Ta(NtBu)(NEt2)3 adsorbed on Si(111), with one H on each top Si atom (associative (non-dissociative) adsorption at 0.65 nm⁻²) was studied in HSE06-D3//r2SCAN+rVV10 (remark: not checked against measurements), where its adsorption energy (negative if bound) equals -0.95 eV.
Within LC-ωPBE-D3(BJ)/SMD//B3LYP-D4, Si–O bond cleavage in Si(OH)$_3$-OSiH$_3$ (a cluster model of SiO$_2$) by H$_2$O$_2$ in aqueous solution with the reagent's O–O bond left intact (microsolvated by 3 extra waters, 1 mol/L etchant, associative route) (remark: this method missed its lab check; the change with temperature is unreliable) is found to have a log10 of the Eyring rate per bond in s⁻¹ (80 °C, 1 mol/L of etchant) of -3.1.
Within DD-PBE0 + transition-state theory with r2SCAN prefactors, interstitial H$_2$ in amorphous Ga-Zn-O (Ga:Zn = 1:2) (averaged over void-adjacent sites) (remark: a learned potential made the glass; not checked against measurements) is found to have a log10 of the lowest-barrier hop's rate per second (charge 0, H2 moves to another place, at 100 °C) of 0.2, a log10 of the lowest-barrier hop's rate per second (charge 0, H2 moves to another place, at 250 °C) of 3.6 and a log10 of the lowest-barrier hop's rate per second (charge 0, H2 moves to another place, at 400 °C) of 5.5.
LiCu2Sn (P63/mmc) (r2SCAN structure) was studied in LAK + Boltzmann transport with a constant mean free path (remark: the same calculation in r2SCAN missed its lab check), where its ordinary weak-field Hall coefficient at 295 K (negative if electron-like) (field along a) equals 2.07 ×10⁻¹⁰ m³/C, its ordinary weak-field Hall coefficient at 295 K (negative if electron-like) (field along c) equals 3.35 ×10⁻¹⁰ m³/C and its ordinary weak-field Hall coefficient at 295 K (negative if electron-like) (averaged over directions) equals 2.49 ×10⁻¹⁰ m³/C.
Within PBE0-D3(BJ)//ωB97X-D3(BJ), the splitting of a free CH$_2$CHO molecule into neutral C$_2$H$_3$ and O fragments (parent molecule: vinoxy radical) (remark: not checked against measurements) is found to have a bond dissociation energy at 0 K of 5.50 eV.
Within r2SCAN meta-GGA, polar orthorhombic (Pca21) HfO$_2$ with Lu on 6.25% of the cation sites and Nb on 6.25% of the cation sites (fully relaxed at zero stress, one Hf$_{28}$Lu$_2$Nb$_2$O$_{64}$ special quasirandom structure, uniform switching path that exchanges the polar and spacer layers) (remark: not checked against measurements; another path to the same state is lower) is found to have a switching barrier of 56.6 meV per formula unit.
P substituting for one Al atom at a depth of 2.2 Å in Al/Ir-terminated IrAl(110) was studied in RPBE on rescaled rev-vdW-DF2 geometries (remark: the same calculation in rev-vdW-DF2 missed its lab check on pure metals), where its substitution energy (P taken from gaseous PH3 minus 3/2 H2, Al returned to solid Al) equals 2.12 eV and its segregation energy (from the like site 4.4 Å deep, negative if this site is favored) equals -0.75 eV.
Within HSE06 (partly with r2SCAN force constants) + T-matrix and Boltzmann transport, a boron interstitial in 4H-silicon carbide (polytype 4H, defect charge +1, defect conc. 1E20/cm3, excl. free-carrier scattering, directional avg.) (remark: the same calculation in r2SCAN missed its lab check on dopants that give free carriers; the defect's scattering is probably a little low; from a small supercell, whose images affect the defect strongly) is found to have a reduction of the lattice thermal conductivity at 300 K of 39 % and an added thermal resistivity at 300 K of 1.4 m K/kW.